crystal; symmetry; system; theory; remark; result
adsorbate-free Ru(0001); -; "O atom (in Cl3MoO; bonded to Mo, and to Ru of the surface) of the adsorbed product of the step MoOCl4 → MoOCl3* + Cl*, coverage 0.99 per nm²"; r²SCAN on r²SCAN+rVV10 geometries; the product may have lower forms; "Bader effective charge of oxygen in the ground state -0.85 e; Bader charge of O with the core hole (hole charge included) -0.64 e; Bader electron gain ΔN of the adsorbate in response to core ionization (overestimates the transferred charge) 0.93"
4H-carborundum; -; vacancy-P pair (V_Si–P_C), on the hexagonal site of Si and the quasi-cubic site of C, net spin 1 μB at charge 0 and 0 μB at charge -1; DD-r²SCAN; "the same atoms are lower as another defect; the spin is unsure; it has rearranged away from the named sites; the carrier changes its orbital on the way; one vibration describes it poorly; from an extrapolated curve; such barriers missed their lab check, and real ones can be far lower"; classical barrier for electron capture at charge state 0 (configuration-coordinate diagram) 1.45 eV
gaseous BMe2(OCH2CF3); -; name: dimethyl(2,2,2-trifluoroethoxy)borane; binary-encounter-Bethe (BEB) theory on Hartree-Fock orbitals with an ωB97M-V threshold; not checked against measurements; "maximum of the total ionization cross section σ_ion(E) for electron collisions 14.6 Å²; incident electron energy at maximum ionization cross section 94 eV"
bare amorphous InGaZnO4; -; C atom (bonded to F and 2 C, and to Zn of the surface) of intact adsorbed hexafluorobutadiene, coverage 0.86 per nm²; HSE06 ΔSCF on r²SCAN+rVV10 geometries; "its lab check passed, but had no case like this; one small patch, and a learned potential made the glass; a bond of the surface opens"; EB(C 1s) (adsorbate-free surface E_vac = 0, calibrated to one experimental line) 292.23 eV
monoclinic hafnium(IV) oxide; P2₁/c, monoclinic; La substitutional on Hf (La_Hf), net spin 2 μB at charge +1 and 1 μB at charge 0; DD-r²SCAN + one-dimensional multiphonon theory with HSE06 coupling; "the same atoms are lower as another defect; the host also self-traps holes; from an extrapolated curve; near or past the s-wave limit, so it only shows fast capture; such values missed their lab check badly, and real capture can be far faster"; σp (direct multiphonon, 300 K, q = 0) 6e-14 cm²
alpha-aluminum(III) oxide; R3̄c, rhombohedral; Al interstitial (Alᵢ), charge 0, spin 1/2, about C3 symmetry, nucleus: O with 3 Al at 1.75 to 1.80 Å, 2.94 Å from the atom with the most spin, mean of 3 alike; HSE06 hybrid DFT; "the state is in doubt; the sign means little, as η is near 1"; "e²qQ/h for ¹⁷O -3.44 MHz; ηQ 0.92"
elemental silicon; Fd3̄m, cubic; Ge substituting for Si at the 90° Shockley partial, Burgers vector 1/6⟨112⟩, line along ⟨110⟩, glide plane (111), core structure: glide set, with the double-period reconstruction, one defect per 15.4 Å of line; r2SCAN meta-GGA; this method missed its lab check; binding energy to the dislocation in charge state 0 (positive = attractive) 0.09 eV
N on O's site in amorphous In-Ga-Zn oxide (In:Ga:Zn = 2:2:1); -; at an O site originally bonded to Ga at 1.85 Å, Ga at 1.86 Å, In at 2.25 Å; HSE06 (relaxed in HSE06); "a learned potential made the glass; not checked against measurements, and a related check on crystals missed; one site in one model"; "(+1/0) charge transition level below the CBM 1.18 eV; (0/-1) charge transition level below the CBM 0.61 eV; (+1/-1) charge transition level above the VBM 1.61 eV; (+1/0) charge transition level above the VBM 1.33 eV; (0/-1) charge transition level above the VBM 1.89 eV"
neutral P atom interacting with a neutral Cs atom in vacuum; -; lowest electronic state found, head-on collision, by centre-of-mass energy; scalar-relativistic ωB97M-V; not checked against measurements; "turning-point distance for a collision energy of 1 eV 2.126 angstrom; turning-point distance for a collision energy of 3 eV 1.946 angstrom; turning-point distance for a collision energy of 10 eV 1.695 angstrom; turning-point distance for a collision energy of 30 eV 1.439 angstrom; turning-point distance for a collision energy of 100 eV 1.131 angstrom; turning-point distance for a collision energy of 300 eV 0.833 angstrom"
Pt(MeCp)(CH2)(CH3)2 adsorbed on Si-terminated PtSi(011) (axes b < a < c); -; -; RPBE//rev-vdW-DF2; the same calculation in rev-vdW-DF2 missed its lab check; E_form (ref. Pt(s), CH₄(g), H₂(g)) 10.45 eV
Ge_db + F (site back-bonded to three Ge) near the interface of a HfO₂ film on a Ge(001) substrate; -; 0.4 Å into the Ge from interface 1, the upper (001) face of Ge against HfO2; HSE06 hybrid DFT; "one site in one model; the site was built around H, so may be tight; a lower structure may be missing; not checked against measurements"; "F binding energy at fixed charge state q = 0 (free-atom reference, positive = bound) 4.97 eV; binding energy Eb with respect to a free F atom (EF at the Ge VBM, Eb > 0 if bound) 4.97 eV; binding energy Eb with respect to a free F atom (EF at Ge mid-gap, Eb > 0 if bound) 4.71 eV; binding energy relative to an isolated F atom with the Fermi level at the Ge conduction band minimum (positive = bound) 4.38 eV"
gas-phase ion-pair formation e⁻ + GeHMe2Cl → GeHMeCl⁺ + CH3⁻ + e⁻; -; -; B2GP-PLYP-D3(BJ)//ωB97X-D3(BJ); not checked against measurements; thermochemical onset at 0 K 10.79 eV
a free-standing (11-20) film of 10 cation layers cut from wurtzite (P63mc) AlN; -; at +2% biaxial strain, bare; LDA on r²SCAN+rVV10 geometries; not checked against measurements; "surface energy per unit area (mean of both faces, relative to the equally strained crystal) 2.43 J/m2; energy relative to the bulk wurtzite (P63mc) phase without strain 448.6 meV per cation; energy of the equally strained crystal that it was cut from relative to the bulk wurtzite (P63mc) phase without strain 27.2 meV per cation; unsigned vacuum potential jump ΔV_vac between opposite faces 0.00 eV"
Si-terminated fluorite NiSi2(111) / 7 atomic planes of Ta-terminated rock-salt TaN(111) / Si-terminated fluorite NiSi2(111) junction; -; listed from the bottom up, matched at 3:4:3 surface cells, strained by up to 3%, each crystal's close-packed rows turned from the last one's by 30° then 30°, the two leads aligned; r²SCAN + Landauer transport; "this method missed its lab check on sharp joins of pure metals; an idealized interface"; "area-specific resistance 5.10 fΩ m²; mean electron reflectivity 77.3 %; Landauer G/A 0.1515 ×10¹⁵ S/m²"
Ge (Fd-3m) doped with 1.85 at.% substitutional Sb (8.1×10²⁰ cm⁻³); -; periodic array of neutral dopants, at the undoped r2SCAN lattice, no spin-orbit coupling, conduction band edge taken at L; r2SCAN meta-GGA; "not checked against measurements; the sampled k-points may miss some valleys"; height of the Fermi level above the conduction band bottom in the undoped crystal with the same free-electron density and a uniform neutralising background 0.432 eV
beta-gallium sesquioxide; -; vacancy-Li pair (V_O–Li_Ga), in its lowest form at each charge; HSE06 hybrid DFT; not checked against measurements; "(+1/0) charge transition level above the VBM 0.98 eV; linear pressure coefficient of ε(+1/0) − E_VBM -11 meV/GPa; pressure coefficient of EC − ε(+1/0) 57 meV/GPa"